Q: What does r2SCAN with semicore states give for an O atom (bonded to 1 In, 2 Ga and 1 Zn at 1.84 to 2.19 Å) in amorphous In-Ga-Zn oxide (In:Ga:Zn = 1:3:6) (defect-free, quenched sample 6) (remark: such values missed their lab check; a learned potential made the glass)?
A: The ¹⁷O quadrupole coupling constant (C_Q) is 2.78 MHz.